DFT results

formula  symmetry  system  functional  remark  defect's deepest level by HSE06, from the nearer band edge [eV]  La's donor level below the conduction-band bottom, by HSE06 [eV]
Ca1 O3 Sr2  Fddd  point defect La_Sr  a hydrogen-like model (on r2SCAN+rVV10's band mass)  a hydrogen-like estimate  0.03  0.03